Calculated properties

formula	case	functional	remark	reaction energy (from the separated reactants to the separated products) [eV]
amorphous SiO2 film surface with an areal OH density of 4.1/nm²	reaction [C2F3O2]* + Mo(CO)6 → [C2F3O2]Mo(CO)5* + CO at a full inhibitor layer of CF3COOH (bound by CF3COOH + OH* → C2O2F3* + H2O; 3.4 per nm²), less one molecule per cell,, 1.45 nm² cell	ωB97M-V//r2SCAN+rVV10	not checked against measurements; one patch of a glass that a learned potential made; the separated products may be too high; the slab has a lower form	0.71